When the point defect Cr_V in LaV3O9 in P2_1/m (4f site at (0.44, 0.57, 0.3)) is calculated with r²SCAN with HSE06 band edges, the spectral width of the emission at room temperature (e⁻ capture, initial q = +1) is 0.63 eV.

When C4H5EuN2O7S in P2_1/c is calculated with r²SCAN+rVV10, the 1L electron affinity is 3.97 eV, the net magnetic moment of the monolayer is 6 μB per formula unit, the layer thickness z_max − z_min from atomic coordinates is 12.56 Å, the interlayer spacing in the crystal is 10.60 Å and the shortest interlayer contact is 2.19 Å.

We ran DFT (r2SCAN) on the (010) face of Ca3Si8P14 in P2_1/c (top layer Ca, then P, from the bulk band edges) and found that its ionization energy is 3.98 eV.

When interstitial Mg in Mg2CdSe3 in Cc is calculated with r²SCAN+rVV10 with HSE06 band edges (remark: further charges may be stable), the (2+/+) charge transition level above the VBM is 2.69 eV, the (2+/+) charge transition level below the CBM is 0.19 eV, the (+/0) charge transition level above the VBM is 2.84 eV and the (+/0) charge transition level below the CBM is 0.05 eV.

When the (001) face of antiferroelectric PbZrO3 (top layer Pb2O2, then O, from the bulk band edges) is calculated with hybrid DFT (HSE06), the ionization energy is 5.52 eV.

We ran r²SCAN+rVV10 on SrCaRhSi in R3m and found that its layer thickness z_max − z_min from atomic coordinates is 3.83 Å, its lattice strain on going from bulk to free-standing monolayer is 2.0 %, its interlayer spacing in the crystal is 7.96 Å and its shortest interlayer contact is 4.52 Å.

We ran r²SCAN with HSE06 band edges on the point defect Li_Zn in ZnS in P3m1 (Wyckoff position 1b at (1/3, 2/3, 0.13), growth conditions that minimize the defect formation energy) (remark: further charges may be stable) and found that its formation energy ΔEf with the Fermi level at the center of the bandgap is -0.17 eV.

When iron dissolved at low concentration in Zr6RhTe2 in P-62m is calculated with DFT (r2SCAN) (remark: it replaces Rh), the enthalpy of solution at saturation is 0.06 eV, the change in volume on solute incorporation is -4.3 Å³ per solute atom and the magnetic moment of the solute atom is 1.2 Bohr magnetons.

We ran DFT (r2SCAN) on the (101) surface of Ce2NiGa10 in I4/mmm (ending in Ga over Ga, Ga, Ga and Ce) and found that its electron work function is 4.17 eV.

We ran DFT (r2SCAN) on the (112) face of CaSi2 in I4_1/amd (top layer Si, then Ca) and found that its electron work function is 3.96 eV.

We ran PBE0 on P on Si's site next to P on Si's site in beta-Si3N4 in P63/m (remark: P_Si–P_Si(-6) may not be converged; some electrons of P_Si–P_Si(-6) may be the host's own; some electrons of P_Si(-3) may be the host's own) and found that its binding energy (> 0 is attractive) for (P_Si–P_Si) (q = -6) formed from P_Si (q = -3) + P_Si (q = -3) is -1.70 eV.

We ran DFT (r2SCAN) on the (01-120) face of Zn5Se4S in R3m (top layer Zn5Se4S, then Zn5Se4S, from the bulk band edges) and found that its electron affinity is 4.04 eV.